Computed values

Q: What does HSE give for Ni3Co2Pt (space group Pm) (remark: doubtful: it includes the strain energy of another functional's geometry)?
A: The ΔE$_{mix}$ vs. P2/m NiPt and P2/m NiCo is -28.49 meV per atom.